Computed values

orthorhombic GeNb₅ [Cmmm], H interstitial | r²SCAN | binding energy of a single interstitial H atom: 0.42 eV | partial atomic volume of a single added H atom: 2.8 Å^3 | M_tot(host cell + one H atom) − M_tot(host cell): 0.00 μB
chalcopyrite GeSb₂Zn, Fe interstitial | the study of a defect (r²SCAN, against HSE06's band edges) | ΔHf of the defect at EF = E_VBM + Eg/2 in its most favorable growth limit: 2.12 eV | midgap interstitial formation energy E_form relative to the elemental phase: 2.02 eV
rhombohedral Ba₄Nb₂O₁₂W [R3m] | HSE06 | calculated smallest valence-to-conduction band separation at the same k-point: 4.18 eV | calculated Eg^SOC: 4.14 eV
GdNiGa3Ge [I4mm], (001) surface | r²SCAN | non-dissociative N₂ adsorption energy with the r2SCAN functional: -0.33 eV